Simulation summary

cubic tungsten(IV) oxide [Fm-3m] by HSE06 hybrid DFT (remark: without LO-TO splitting) -> highest optical phonon frequency at Γ 519 cm-1
trigonal ZrSn2S5Se [P3m1] by DFT-LDA (remark: without LO-TO splitting) -> highest optical phonon frequency at Γ 351 cm-1
orthorhombic In3Ga2P3As2 [Imm2], -1% biaxial strain parallel to (001) by GGA-PBEsol (remark: without LO-TO splitting) -> highest optical phonon frequency at Γ 344 cm-1
Sr2AuP [Fm-3m] by PBEsol+D3 (remark: without LO-TO splitting) -> highest optical phonon frequency at Γ 165 cm-1